DFT results

At the PBEsol ΔSCF on r²SCAN+rVV10 geometries level, a surface Mo atom (bonded to O and 10 Mo, and to I of the adsorbate; 1.1 Å below the adsorbate-free surface's top heavy atom; one of 4 alike) beside reacted SiH2I2 (split into SiH2 (on O) and 2 × I (on Mo)) on half-monolayer (2×1) phase of O in triply coordinated sites on Mo(110) (θ = 0.89 nm⁻²) (remark: its lab check passed, but had no case like this; other products may be lower) shows a core-level Mo 3d5/2 binding energy (from the Fermi level, calibrated to one measured line) of 228.04 eV and a core-level Mo 3d5/2 binding-energy shift (relative to the substrate's own line) of 0.14 eV.